1. α-quartz SiO2(10-10) with 7.6 vicinal silanols per nm², reaction O-H* + AlMe3 → O-AlMe2* + CH4 (first ligand exchange), 1.31 nm² cell: ωB97M-V//r2SCAN+rVV10 with a CCSD(T) cluster correction (remark: not checked against measurements) adsorption energy before reaction (negative if bound) -1.14 eV, reaction energy (from the separated reactants to the separated products) -2.84 eV, reaction energy (from the separated reactants to the adsorbed products, before desorption) -3.00 eV, desorption energy of the gaseous product 0.16 eV